As measured, Cu2O2Sr (I41/amd) has a density of 5.51 g/cm³ (single crystal, direct density measurement). DFT (r2SCAN) predicts that Cu2O2Sr (I4/mmm) has a density of 3.27 g/cm³, an energy above competing phases of 119 meV/atom and a cohesive energy of 4.48 eV/atom.

DFT (r2SCAN) predicts that barium indium niobate (Ba2InNbO6) (Fm-3m) has a density of 6.70 g/cm³, an energy above competing phases of -61 meV/atom and a cohesive energy of 5.90 eV/atom.

r2SCAN+rVV10 gives CuF4Rb2 (P21/c) a density of 4.16 g/cm³, an energy above competing phases of 65 meV/atom and a cohesive energy of 3.86 eV/atom.

r2SCAN+U predicts that Fe3O6Zn2 (C2/m) has a density of 5.63 g/cm³ and an energy above competing phases of 115 meV/atom.

DFT (r2SCAN) predicts that AgAl3As2Se2 (P-4m2) has a density of 4.33 g/cm³, an energy above competing phases of 18 meV/atom and a cohesive energy of 3.72 eV/atom.

DFT (r2SCAN) predicts that EuRh2Si2 (I4/mmm) has a density of 8.05 g/cm³, an energy above competing phases of -100 meV/atom, a cohesive energy of 5.55 eV/atom and a states at Fermi level of 0.53 per eV per atom.

r2SCAN+rVV10 predicts that TlCuS (P4/nmm) has a density of 8.11 g/cm³, an energy above competing phases of 19 meV/atom and a cohesive energy of 3.52 eV/atom.

DFT (r2SCAN) predicts that In2La (Imma) has a density of 7.17 g/cm³, an energy above competing phases of -18 meV/atom, a cohesive energy of 3.58 eV/atom and a states at Fermi level of 0.43 per eV per atom.